| Crystal | Space group | System | Functional | Remark | Result |
|---|---|---|---|---|---|
| delta-TiH2 | Fm-3m | at 6 GPa | LDA | - | density of states N(E) averaged over approximately E_F ± 0.2 eV 0.536 states/eV per atom; Fermi velocity averaged over the Fermi surface 2.021 10⁵ m/s |
| AsBiP2Sn5Zn | Amm2, orthorhombic | - | PBEsol | - | density of states N(E) averaged over approximately E_F ± 0.2 eV 0.439 states/eV per atom |
| ClNNb | Pmn21, orthorhombic | - | LDA | - | density of states N(E) averaged over approximately E_F ± 0.2 eV 0.392 states/eV per atom |
| hcp Ir | P63/mmc, hexagonal | - | LDA | - | density of states N(E) averaged over approximately E_F ± 0.2 eV 1.111 states/eV per atom |
| NbTi5 | Pmmm, orthorhombic | -2.4% (010) biaxial strain | LDA (VWN) | - | density of states N(E) averaged over approximately E_F ± 0.2 eV 1.713 states/eV per atom |
| SnSiGe2 | P3m1 | at 3 GPa | rSCAN | - | density of states N(E) averaged over approximately E_F ± 0.2 eV 0.053 states/eV per atom |
| Mn2Fe2PtNi3 | Amm2 | +1% uniaxial strain along [100], other dimensions held | WC | - | density of states N(E) averaged over approximately E_F ± 0.2 eV 0.867 states/eV per atom; spin polarisation of the electronic states near the Fermi level -33.02 %; largest local spin magnetic moment μ_spin 3.136 μ_B |
| B2NSb | R3m, rhombohedral | - | PBEsol | - | density of states N(E) averaged over approximately E_F ± 0.2 eV 0.202 states/eV per atom; Fermi velocity averaged over the Fermi surface 4.734 10⁵ m/s |
| O4VW | I-4m2, tetragonal | - | WC | - | density of states N(E) averaged over approximately E_F ± 0.2 eV 0.536 states/eV per atom; spin polarisation of the electronic states near the Fermi level 73.79 %; largest local spin magnetic moment μ_spin 1.938 μ_B |
| EuS | Fm-3m | - | PBEsol | doubtful | density of states N(E) averaged over approximately E_F ± 0.2 eV 0.804 states/eV per atom; spin polarisation of the electronic states near the Fermi level 81.65 % |
| ordered Ta0.25Nb0.75 | Fm-3m, cubic | lattice parameters set to TaW3 values | PBEsol | - | density of states N(E) averaged over approximately E_F ± 0.2 eV 1.270 states/eV per atom; Fermi velocity averaged over the Fermi surface 5.808 10⁵ m/s |
| As2BaNi2 | C2/m, monoclinic | -1.2% (001) biaxial strain | PBEsol | - | density of states N(E) averaged over approximately E_F ± 0.2 eV 0.689 states/eV per atom; strain energy 2.542 meV atom⁻¹; mean in-plane stress σ_∥ (positive = tensile) -1.666 GPa |
| Nb3Sn | Pm-3m | -1.5% biaxial strain in the (111) plane | PBEsol | - | density of states N(E) averaged over approximately E_F ± 0.2 eV 0.999 states/eV per atom; Fermi velocity averaged over the Fermi surface 3.074 10⁵ m/s |
| Sc3GaC | Pm-3m | - | PBEsol | doubtful | density of states N(E) averaged over approximately E_F ± 0.2 eV 0.170 states/eV per atom |
| AuAg3In2 | P-6m2 | +3.6% biaxial strain in the (0001) plane | PBEsol | - | density of states N(E) averaged over approximately E_F ± 0.2 eV 0.227 states/eV per atom; strain energy 29.40 meV atom⁻¹; mean in-plane stress σ_∥ (positive = tensile) 6.675 GPa |
| CSTi2 | P63/mmc, hexagonal | at 8 GPa | LDA | - | density of states N(E) averaged over approximately E_F ± 0.2 eV 0.231 states/eV per atom |